DFT results

crystal	system	method	lowest Wiberg bond order from Zn to the ligand's ring N	highest Wiberg bond order from Zn to the ligand's ring N	Zn–hydroxido Wiberg BO	lowest Zn–O(H2O) WBI	highest WBI among the Zn–H2O bonds
aqueous [Zn(C3H4N2)2(OH)(H2O)2]⁺	trigonal bipyramidal, singlet, ligand bound by 2 ring N, protonated at ring N ×2; ligand, in any protonation state: pyrazole	ωB97M-V/SMD//B3LYP-D4 with no outer waters	0.16	0.17	0.25	0.05	0.07